First-principles data

Calculations on gaseous Fe(OAc)3 (name: tris(acetato)iron) with ωB97M-V//ωB97X-D3(BJ) yield a contribution of oxygen 2p atomic orbitals to the molecular orbital that loses an electron on vertical ionization of 81 %, a contribution of iron 3d atomic orbitals to the molecular orbital that loses an electron on vertical ionization of 14 % and a root-mean-square radius of the orbital emptied on vertical ionisation of 2.0 angstrom.